formula; case; method; remark; ΔE_form (ref. CH₄(g) and H₂(g)) [eV]; change in adsorption energy relative to the clean surface (positive = weaker binding) [eV]
carbon adatom on CO-precovered ruthenium (0001) (9.8 × 10¹⁴ CO per cm²); 1.02 nm² surface supercell; r²SCAN+rVV10//rev-vdW-DF2; the same calculation in rev-vdW-DF2 missed its lab check on clean surfaces; 1.75; 0.62